Simulation summary

crystal; symmetry; case; observed; functional; result
Pr3Nd2N4; #164; -; -; r2SCAN meta-GGA; average volume per atom 20 Å³ per atom
In2TeSe4; #87; -; -; r2SCAN's bands fitted to HSE06's (with spin-orbit coupling); input bandgap (HSE06+SOC) 2.04 eV
NaNb3Te4O16; P21/m; -; -; r2SCAN meta-GGA; heat of formation -2.0 eV per atom
AlSiS; #166; -; -; r2SCAN+D4; bulk modulus K 41 GPa
AgAlBr4 (silver tetrabromoaluminate); #112; -; -; HSE06 hybrid DFT; average volume per atom 37 Å³ per atom
Sr2CoWO6; C2/m; -; -; r2SCAN+U; calculated smallest direct band-gap energy E_g,dir 2.66 eV
Y2AuSn; Amm2; -; -; GGA-PBEsol; bulk modulus K 80 GPa
AlSb; F-43m; -; -; PBEsol, with HSE06's band energies; "relative contribution of acoustic modes to the resistivity of holes, to the nearest 5% 30 %; hole transport lifetime τ_tr 120 fs; hole mobility μ_h along the most favorable axis, calculated with full matrix elements 540 cm²/Vs; p-type Seebeck coefficient magnitude predicted by that model for 10¹⁸ carriers/cm³ 370 uV/K; hole density-of-states effective mass (HSE06 bands) 0.61 mₑ; weighted hole mobility μ(m*_DOS/m_e)^(3/2) 250 cm²/Vs"
Cu2B2SeS3; #5; -; -; r2SCAN meta-GGA; bulk modulus K 116 GPa
CdSeO4 (cadmium selenate); #31; -; CdSeO4 (phase not stated): formation enthalpy = -633 kJ/mol (single crystal, 298 K); r2SCAN+rVV10; heat of formation -1.0 eV per atom
monoclinic zirconium(IV) oxide; -; -; -; r2SCAN meta-GGA; largest eigenvalue of κ_lat (r2SCAN, phonon BTE, T = 300 K) 11.65 W/mK
NbW3; Fm-3m; (110) surface; -; r2SCAN+rVV10; workfunction 4.8 eV
LiHf3Si3; C2/m; -; -; r2SCAN, with independent particles; "thin-film extinction coefficient (k) at λ = 365 nm 2.42; Re(ñ) of the film at 365 nm 2.95"
AgCdAlTe3(100) surface; #21; -; -; r2SCAN meta-GGA; specific surface energy 0.3 J/m^2
Ti3BiTe; #129; wavelength: 633, thickness: 10; -; r2SCAN meta-GGA; "CIELAB b* 3; C* 3; planar-surface α_s 51 %; daylight transmittance at a film thickness of 10 nm 29 %; hyperbolic bandwidth 0.00 eV; ΔR between polarizations at 633 nm 17 points"
MgPt8(301) surface; #139; -; -; r2SCAN meta-GGA; workfunction 5.3 eV